Computed values

compound	space group	theory	remark	result
cubic Ca3Al	Pm-3m	r2SCAN meta-GGA	-	rms electron velocity at the Fermi level 3.19 10⁵ m/s; ω_p (E ∥ a) 2.83 eV; plasma frequency ω_p along b 2.83 eV; ω_p,c 2.83 eV
monoclinic Mg2Ge2As3P	C2	r²SCAN+rVV10	-	shear modulus 30 GPa; tensile modulus 78 GPa
triclinic Tl2GeSe3	P-1	AMSET without the carriers' screening of phonons (r²SCAN's bands fitted to HSE06's, with spin-orbit coupling)	-	AMSET-calculated electron mobility μ_e at 900 K 3 cm² V⁻¹ s⁻¹; n-type PF_max at 900 K calculated with AMSET 5.4 μW/(cm K²); S (AMSET, n_e = 10¹⁹ cm⁻³, T = 900 K) -492 μV/K; maximum figure of merit zT under electron doping at 900 K using an assumed lattice thermal conductivity 0.43; AMSET electron mobility along the second-best axis at 900 K 3 cm² V⁻¹ s⁻¹; 1/τ_POP (electrons, pure crystal, 900 K) 649.6 per ps
rhombohedral InGeTe	R-3m	DFT (PBEsol)	-	density ρ 5.66 g/cc; decomposition energy (negative if stable) 34 meV per atom; electronic density of states at the Fermi level N(E_F) 0.03 per eV per atom
cubic MgMo2O4	Fd-3m	HSE06 with spin-orbit coupling where it matters, at 300 K	without spin-orbit coupling	HSE06 electron DOS mass 4.02 m0
monoclinic SrMo3O10	P21/c	r²SCANh	-	atomic volume 13.2 Å3/atom
orthorhombic Zn4SeS3	Pmm2	r²SCAN+rVV10	-	enthalpy of formation -0.93 eV per atom
rhombohedral Y2W2O7	R3m	r2SCAN meta-GGA	-	width of the hyperbolic energy window 0.00 eV; C*_ab 2; L* 44; red–green coordinate a* 1; b* value 1.9; plasma energy (minimum over polarisation directions) 0.15 eV
Sr2Ga3Sn	P6/mmm	r2SCAN meta-GGA	-	shear modulus 38 GPa; tensile modulus 90 GPa
TiGe2	Cmcm	r2SCAN meta-GGA	-	enthalpy of formation -0.40 eV per atom
Cd4ZnSe5	I-4	r2SCAN meta-GGA	-	magnetic moment 0.00 μ_B/atom
Sc2WC2	C2/m	r2SCAN meta-GGA	-	density ρ 7.18 g/cc; decomposition energy (negative if stable) 29 meV per atom; energy of cohesion 6.79 eV per atom; electronic density of states at the Fermi level N(E_F) 0.45 per eV per atom